Crystal, Space group, Case, Theory, Walk-off angle ρ for the best phase-matched direction at 1550 nm [°], Birefringence Δn at 1550 nm, Shortest phase-matching SHG output wavelength [nm]
MgZnTi2O6, R3, wavelength: 1550, "crystal optics for second-harmonic generation (r2SCAN's bands, shifted to HSE06's gap)", 2.9, 0.107, 395